Co diffusion along the coherent interface of Cu(111) with two sheets of h-BN, near-coincidence 1:1 cell, rotated through 0°, BN layer under 0.7% and 0.7% in-plane strain | r²SCAN+rVV10 (remark: the same calculation in r2SCAN missed its lab check; an idealized interface) | excess energy of Co on a substitutional site over the most favorable Co configuration there: 0.00 eV | energy of the Co_Cu–v_Cu pair above the most favourable Co configuration there: 0.97 eV | energy penalty for Co as an interstitial or interstitialcy relative to its most stable state there: 1.00 eV